Computed values

| crystal | symmetry | case | functional | result |
|---|---|---|---|---|
| HfGe | Immm | - | r2SCAN | bulk modulus B0 110 GPa |
| Cu₂ZnIn₂S₅ | Cm | - | HSE06 | computed min. direct gap 1.17 eV |
| FeIr₂ | Immm | - | r2SCAN | bulk modulus B0 279 GPa |
| Cu₂ZrTe₃ | C2/m | - | r²SCAN+rVV10 | bulk modulus B0 48 GPa |
| Nb₂PdSe₆ | C2/m | - | r²SCAN+rVV10 | ΔHf -0.81 eV per atom |
| ZrTaCu | P4/nmm | - | r2SCAN | bulk modulus B0 143 GPa |
| Rh₃Ge₂Si | P1 | - | r2SCAN | ΔHf -0.58 eV per atom |
| Ta₅GaSn₂ | I4/mcm | (110) face, sites: 1 | RPA, on RPBE's structures | ΔE_H* (RPA) -1.00 eV |
| KLaO₂ | R3̄m | (101̄4) face | r2SCAN | ionization potential 3.73 eV |
| Sr₇Pb₃N₂ | Cmmm | (110) face | r2SCAN | WF 2.44 eV |
| eta-Ta₂N₃ | - | single arsenic impurity atom | r2SCAN | solution energy of As on the N site 3.65 eV; ΔH_sol(As on N site) at saturation 3.65 eV; relaxation volume of As on the N site 12.7 Å^3 |
| Ag₁₆Cu₈P₈PoS₃₁ | P1 | - | r2SCAN | crystal density 4.74 g cm⁻³; energy above the convex hull of competing phases 21 meV per atom; cohesive energy Ec 3.37 eV per atom |